DFT results

tetragonal AlCd2LiSe4 (space group I-4), lead atom occupying an aluminum lattice site, 1 in 5 by r2SCAN+rVV10 => ΔE_sub 2.47 eV
orthorhombic V4NbB6 (space group Cmmm), tantalum atom occupying a vanadium lattice site (site 2 of 2), 1 in 16 by DFT-PBEsol => ΔE_sub 0.27 eV
triclinic Al3GaInSb5 (space group P1), thallium atom occupying an aluminum lattice site (site 3 of 3), 1 in 9 by DFT-PBEsol => ΔE_sub 0.66 eV
tetragonal BiCu2YO2Se2 (space group P4mm), lanthanum atom occupying an yttrium lattice site, 1 in 4 by PET-OMat-S (machine-learned potential) => ΔE_sub -0.09 eV
trigonal TaSi4C5 (space group P3m1), antimony atom occupying a tantalum lattice site, 1 in 4 by r2SCAN-L (remark: doubtful: it includes the strain energy of another functional's geometry) => ΔE_sub 3.23 eV
tetragonal Zn2CdMg2O5 (space group I-4m2), antimony atom occupying a cadmium lattice site, 1 in 5 by PET-OMat-S+D3(BJ) (machine-learned potential) => ΔE_sub 0.93 eV
Sr4Au3Bi (space group I4/mmm), Pd substituting for Au (site 1 of 2), 1 in 15 by DFT-HSE06 => ΔE_sub 0.29 eV
tetragonal CuO (space group I4/m), iron atom occupying a copper lattice site, 1 in 16 by DFT-PBEsol (remark: doubtful) => ΔE_sub -0.96 eV